| compound | symmetry | case | method | result |
|---|---|---|---|---|
| Rb2AgAsS4 | No. 2 | hole carriers | r2SCAN + SOC | highest power factor over relaxation time (300 K) 9.5 ×10¹⁰ W/(m K² s); highest power factor over relaxation time (600 K) 14 ×10¹⁰ W/(m K² s); highest power factor over relaxation time (900 K) 15 ×10¹⁰ W/(m K² s) |
| WZ InP | - | hole carriers | HSE06 + SOC | highest power factor over relaxation time (with a coefficient of at least 100 microvolt per K, 300 K) 6.1 ×10¹⁰ W/(m K² s); highest power factor over relaxation time (with a coefficient of at least 100 microvolt per K, 600 K) 23 ×10¹⁰ W/(m K² s) |
| Bi4TeS5 | No. 12 | hole carriers | HSE06 + SOC | highest power factor over relaxation time (300 K) 17 ×10¹⁰ W/(m K² s); highest power factor over relaxation time (600 K) 34 ×10¹⁰ W/(m K² s); highest power factor over relaxation time (900 K) 46 ×10¹⁰ W/(m K² s) |
| Ba2GeTe2S2 | No. 11 | CB electrons | HSE06 + SOC | highest power factor over relaxation time (with a coefficient of at least 100 microvolt per K, 300 K) 5.6 ×10¹⁰ W/(m K² s) |
| CuInTeS | No. 160 | CB electrons | HSE06 + SOC | highest power factor over relaxation time (300 K) 2.1 ×10¹⁰ W/(m K² s); highest power factor over relaxation time (600 K) 7.5 ×10¹⁰ W/(m K² s); highest power factor over relaxation time (900 K) 17 ×10¹⁰ W/(m K² s) |
| BaBi2O4 | No. 166 | hole carriers | HSE06 + SOC | highest power factor over relaxation time (300 K) 12 ×10¹⁰ W/(m K² s); highest power factor over relaxation time (600 K) 28 ×10¹⁰ W/(m K² s); highest power factor over relaxation time (900 K) 45 ×10¹⁰ W/(m K² s) |
| La2Te4O11 | C2/c | electrons | HSE06 + SOC | highest power factor over relaxation time (300 K) 8.2 ×10¹⁰ W/(m K² s); highest power factor over relaxation time (600 K) 11 ×10¹⁰ W/(m K² s); highest power factor over relaxation time (900 K) 13 ×10¹⁰ W/(m K² s) |
| Ba3W2O9 | No. 166 | hole carriers | r2SCAN + SOC | highest power factor over relaxation time (300 K) 22 ×10¹⁰ W/(m K² s); highest power factor over relaxation time (600 K) 31 ×10¹⁰ W/(m K² s); highest power factor over relaxation time (900 K) 35 ×10¹⁰ W/(m K² s) |